PBEsol on r2SCAN+rVV10 geometries predicts that a free-standing (100) film of 8 cation layers cut from tetragonal (P42/nmc) Hf0.5Zr0.5O2 (indexed on a 3.6 × 3.6 × 5.2 Å cell, Hf and Zr in alternate planes, with 1 HCl taken up on each face per 37 Å² cell) (remark: not checked against measurements; sensitive to the arrangement of H) has an abs(E_vac(top face) − E_vac(bottom face)) of 0.00 eV. r2SCAN on r2SCAN+rVV10 geometries predicts that a free-standing (110) slab of tetragonal (P42/nmc) ZrO2 with 6 cation layers (HCl adsorbed on both surfaces at 1 per 26 Å² each, indexed to lattice parameters 3.6, 3.6 and 5.2 Å) (remark: not checked against measurements; it may have no barrier to the lower form; sensitive to the arrangement of H; only metastable) has an abs(E_vac(top face) − E_vac(bottom face)) of 0.13 eV.